Computed values

| crystal | space group | system | method | average isomer shift relative to InSb [mm/s] |
|---|---|---|---|---|
| Co$_{3}$RuSb$_{8}$ | P2/m, no. 10 | Mössbauer hyperfine parameters of 121Sb | r2SCAN | -0.29 |
| Sr$_{2}$Sb$_{3}$ | P2$_{1}$/c, no. 14 | Mössbauer hyperfine parameters of 121Sb | r2SCAN+rVV10 | -0.66 |
| Ba$_{2}$MnAu$_{3}$Sb$_{4}$ | P$\bar{4}$m2, no. 115 | Mössbauer hyperfine parameters of 121Sb | r2SCAN+rVV10 | -0.30 |
| MgSb$_{2}$H$_{2}$F$_{14}$ | Pnma, no. 62 | Mössbauer hyperfine parameters of 121Sb | r2SCAN | 9.95 |